{"formula": "rhombohedral V2Cr2Al", "sg": "R-3m", "xc": "r2SCAN meta-GGA", "PDOS(EF) of vanadium 3d orbitals per eV per atom of V": 1.13, "PDOS(EF) of chromium 3d orbitals per eV per atom of Cr": 0.97, "PDOS(EF) of aluminum 3p orbitals per eV per atom of Al": 0.36}
{"formula": "orthorhombic Cu3O4", "sg": "Ibam", "xc": "r2SCAN meta-GGA", "remark": "metallic, and in good metals electrons carry most of the heat", "B/G ratio": 1.91, "compressional wave velocity [km s⁻¹]": 5.20, "vt [km s⁻¹]": 2.89, "mean sound speed [km s⁻¹]": 3.22, "Debye temperature (ΘD) [K]": 435, "minimum lattice contribution to the thermal conductivity [W/(m K)]": 1.3}
{"formula": "monoclinic Rb5GaCl6", "sg": "C2/m", "xc": "HSE06 hybrid DFT", "theoretical bandgap energy [eV]": 5.24}
{"formula": "monoclinic La8Ru3Ir", "sg": "Cm", "xc": "r2SCAN meta-GGA", "average partial charge on lanthanum by Bader partitioning [e]": 0.92, "average partial charge on ruthenium by Bader partitioning [e]": -1.78, "average partial charge on iridium by Bader partitioning [e]": -2.04}
{"formula": "GaCr3Se5", "sg": "C2/m", "xc": "r2SCAN meta-GGA", "mean-field critical temperature [K]": 265, "Curie-Weiss temperature θCW [K]": 225}
{"formula": "Pu2TeF3", "sg": "C2/m", "xc": "r2SCAN meta-GGA", "magnetic moment per atom [μ_B/atom]": 1.83}
{"formula": "orthorhombic Pt5Cu2Si", "sg": "Pbam", "xc": "r2SCAN meta-GGA", "PDOS(EF) of platinum 5d orbitals per eV per atom of Pt": 0.55, "PDOS(EF) of copper 3d orbitals per eV per atom of Cu": 0.33, "PDOS(EF) of silicon 3p orbitals per eV per atom of Si": 0.30}
{"formula": "K2BaMnBr6", "sg": "P21/c", "xc": "r2SCAN+U+rVV10", "magnetic moment per atom [μ_B/atom]": 0.50}
{"formula": "monoclinic KHgPdF6", "sg": "C2", "xc": "r2SCAN meta-GGA", "saturation magnetization [T]": 0.073}
{"formula": "monoclinic Cr2TaS6", "sg": "C2/m", "xc": "r2SCAN+rVV10", "magnetic moment per atom [μ_B/atom]": 0.00}
{"formula": "Ca3Ir4Al7", "sg": "C2/m", "xc": "r2SCAN meta-GGA", "average partial charge on calcium by Bader partitioning [e]": 1.37, "average partial charge on iridium by Bader partitioning [e]": -3.70, "average partial charge on aluminum by Bader partitioning [e]": 1.53}
{"formula": "monoclinic Y2RhSn", "sg": "P2_1/m", "xc": "r2SCAN meta-GGA", "PDOS(EF) of yttrium 4d orbitals per eV per atom of Y": 0.37, "PDOS(EF) of rhodium 4d orbitals per eV per atom of Rh": 0.26, "PDOS(EF) of tin 5s orbitals per eV per atom of Sn": 0.032, "PDOS(EF) of tin 5p orbitals per eV per atom of Sn": 0.45}